Simulation summary

crystal & symmetry & method & reflectivity (450 nm) [%] & reflectivity (550 nm) [%] & reflectivity (633 nm) [%] & reflectivity (650 nm) [%] \\
\hline
Ga$_{2}$Pd$_{3}$NiLa$_{2}$ & P3m1, no. 156 & r²SCAN & 43 & 49 & 47 & 48 \\
SnIn$_{2}$PtIr$_{2}$Y$_{3}$ & Amm2, no. 38 & r²SCAN & 51 & 47 & 45 & 47 \\